Calculated properties

Calculations on an O atom (bonded to 4 In; 2.79 Å from the defect) at an O vacancy holding one H (charge -1; as H on metal; the missing O was bonded to 4 In; nearest metals In at 2.0 Å, In at 2.2 Å, In at 2.3 Å, In at 2.4 Å and Zn at 3.3 Å) in amorphous In-Zn oxide (In:Zn = 5:1) with r2SCAN meta-GGA (remark: not checked against measurements; a learned potential made the glass; it may ionize in a larger cell; metals trap two of the electrons, and in HSE06 such forms are almost never as stable as charge +1; without the cell's charged background, about 0.2 eV higher per unit of positive charge; with the core hole its sign may differ) yield an O 1s binding energy shift in the initial-state approximation, relative to the O mean in the pristine film of 0.12 eV and an O 1s binding energy shift in the initial-state approximation, relative to the same atom without the defect of 0.01 eV.

Calculations on a C atom (in C2H5; bonded to 2 H and C, and to Al of the surface; one of 2 alike) of the adsorbed product of the step ZnEt* → Zn* + Et* (earlier: ZnEt2 dissociates at its bond to Et) on adsorbate-free Al (111) facet (coverage = 0.91/nm2) with RPBE ΔSCF on r2SCAN+rVV10 geometries (remark: not checked against measurements; the product may have lower forms) yield a C 1s core-level shift vs. C bonded to 3 H and C in gaseous DEZ (adsorbate-free surface work function added) of -3.07 eV.